DFT results

[DFT (r2SCAN)] PdPt7Bi2P2 in I4/mmm: average QTAIM atomic volume of Pd = 14.1 Å3, average QTAIM atomic volume of Pt = 19.3 Å3, average QTAIM atomic volume of Bi = 23.6 Å3, average QTAIM atomic volume of P = 14.6 Å3
[DFT (r2SCAN)] orthorhombic ErGe2Ni in Cmcm: average QTAIM atomic volume of Er = 16.0 Å3, average QTAIM atomic volume of Ni = 14.2 Å3, average QTAIM atomic volume of Ge = 19.3 Å3
[DFT (r2SCAN)] monoclinic NpPdS3Sr in P21/m: average QTAIM atomic volume of Sr = 18.9 Å3, average QTAIM atomic volume of Pd = 18.6 Å3, average QTAIM atomic volume of Np = 19.5 Å3, average QTAIM atomic volume of S = 28.2 Å3
[DFT (r2SCAN)] tetragonal BaIn4Pt4 in P42/nmc: average QTAIM atomic volume of Ba = 27.2 Å3, average QTAIM atomic volume of Pt = 25.9 Å3, average QTAIM atomic volume of In = 18.6 Å3